Computed values

DFT-r2SCAN predicts that Ru impurity at the Sigma 3 (111) symmetric tilt boundary about [1-10] in bcc W (one segregated atom for every 0.70 nm² of boundary) (remark: not checked against measurements) has a free-surface segregation energy from a substitutional site in bulk W (negative if bound) (solute at its most stable site on either fracture surface) of -1.64 eV.